Computed values

Sc$_2$CF$_2$ (R-3m); HSE06+D3; theoretical E$_g$^dir 2.397 eV
BaAgBi (P4/nmm), (100) facet, d$_{slab}$ = 7.5 Å; HISS+SOC; theoretical E$_g$^dir 0.571 eV
BaTiO$_3$ (C2/c), (001) facet, d$_{slab}$ = 5.9 Å; HISS; theoretical E$_g$^dir 5.699 eV [expt.: bulk BaTiO3 (tetragonal, P4mm): smallest direct gap 3.13 eV (single crystal, 298 K, from k^2 extrapolation, optical absorption edge)]
PbHg$_4$Se$_5$ (Imm2), (100) facet, d$_{slab}$ = 6.6 Å; HSE06; theoretical E$_g$^dir 1.493 eV
Al$_4$NP$_3$ (R3m); HSE06; theoretical E$_g$^dir 1.193 eV
SrCuInSe3 (P21/m), (001) surface, 17.0 Å film; HSE06; theoretical E$_g$^dir 1.001 eV
AcHO$_2$ (P2$_1$/m); HSE06; theoretical E$_g$^dir 4.908 eV
MgCd$_3$S$_2$Te$_2$ (Cm), (010) facet, d$_{slab}$ = 8.7 Å; HSE06; theoretical E$_g$^dir 2.651 eV
K2AgAuS2 (C2/m); LDA; theoretical E$_g$^dir 2.147 eV
RbZnInAs2 (C2/m); PBEsol; theoretical E$_g$^dir 0.398 eV
Mg$_2$C$_3$ (Pnnm), (100) facet, d$_{slab}$ = 15.8 Å; TASK; theoretical E$_g$^dir 2.591 eV
Mg$_2$Al$_2$Se$_3$Te$_2$ (P-3m1), nanosheet, N = 2 layers; HISS; theoretical E$_g$^dir 3.404 eV; harmonic average of the effective mass of holes over crystal directions 0.541 m_0
Ca$_2$RuH$_6$ (Fm-3m), (111) facet, d$_{slab}$ = 16.4 Å; HSE06; theoretical E$_g$^dir 3.871 eV
CuGeNO (Pmc21), (010) surface, 20.2 Å film; HSE06; theoretical E$_g$^dir 2.811 eV
Pb4SnS5 (C2/m), (100) surface, 12.0 Å film; HSE06; theoretical E$_g$^dir 1.506 eV
BaMgO2 (Pnma), (010) surface, 6.9 Å film; HISS (remark: doubtful: the cells may differ in a second way, such as a distortion that only some of them made, so their differences needn't come from the stated change); theoretical E$_g$^dir 3.864 eV